DFT results

RbAuO2 [C2/m]; HSE06 hybrid DFT; ⟨d⟩ from the Rb site to its 6 NNs: 2.891 Å